{"formula": "wurtzite GaN co-doped with Mg (8.33% of cation sites) and Si (8.33% of cation sites)", "case": "(0001) film, biaxial strain ε = +2%, one quasi-random cation arrangement in a Ga40Mg4Si4N48 cell", "xc": "r2SCAN+rVV10", "mean Born effective charge of Ga, ⊥ c [e]": 2.67, "Z*_33(Ga), mean, with axis 3 along c [e]": 2.78, "mean Born effective charge of Mg, ⊥ c [e]": 1.85, "Z*_33(Mg), mean, with axis 3 along c [e]": 2.01, "mean Born effective charge of Si, ⊥ c [e]": 3.18, "Z*_33(Si), mean, with axis 3 along c [e]": 3.17}